- raspite (PbWO4) in P21/c: r2SCAN shifted to the HSE06 gap photon energy hν at the 1 per micron onset of direct absorption 4.08 eV, calculated onset energy in excess of the band gap Eg 0.15 eV, photon energy hν at the 10 per micron onset of direct absorption 4.67 eV, direct absorption coefficient at 589 nm 0.00 per μm, ideal solar cell efficiency η (thickness L = 0.5 μm, direct absorption) 0.0 %
- CsPO3 in Pnma: r2SCAN meta-GGA n-type DOS effective mass 0.48 mₑ, effective density of states for electrons at T = 300 K 8.4e+18 cm⁻³, CB1–CB2 separation 0.97 eV, effective mass (holes) 7.8 mₑ, hole DOS effective mass 9.4 mₑ, effective density of states at the valence band edge at 300 K 7.2e+20 cm⁻³